Calculated properties

Within r²SCAN+rVV10, one molecule of CO<sub>2</sub> on a suspended monolayer h-BN membrane lacking one nitrogen atom and the three atoms bonded to it (all 6 pore-rim atoms replaced by oxygen) (saddle-point configuration for penetration) (remark: within the noise) is found to have a harmonic wavenumber of the guest with the sheet held still (7th highest mode, negative if imaginary) of -8 cm-1, a harmonic wavenumber of the guest with the sheet held still (8th highest mode, negative if imaginary) of -44 cm-1 and an imaginary wavenumber of the unstable mode along the path with the membrane kept stationary of 83 1/cm.